First-principles data

- clean Ti(0001) single-crystal surface, ordered monolayer of the amine C4H11N (R-NH2 → RNH2*, R = butyl), 3.85 molecules per nm², 2 per cell: BEEF-vdW on rev-vdW-DF2 geometries (remark: not checked against measurements; r2SCAN+rVV10's magnetism here may be an artefact) work function of the bare surface 4.53 eV
- clean Al(111) single-crystal surface, ordered monolayer of the phosphonic acid C12H24F3O3P (R-PO(OH)2 → RPO3H* + ½ H2, R = 12,12,12-trifluorododecyl), 4.84 molecules per nm², 1 per cell: r2SCAN+rVV10 on rev-vdW-DF2 geometries (remark: not checked against measurements) work function of the bare surface 4.21 eV
- clean Ir(111) single-crystal surface, ordered monolayer of the sulfonic acid C4H10O3S (R-SO3H → RSO3* + ½ H2, R = butyl), 5.24 molecules per nm², 1 per cell: rev-vdW-DF2 (remark: not checked against measurements) work function of the bare surface 5.79 eV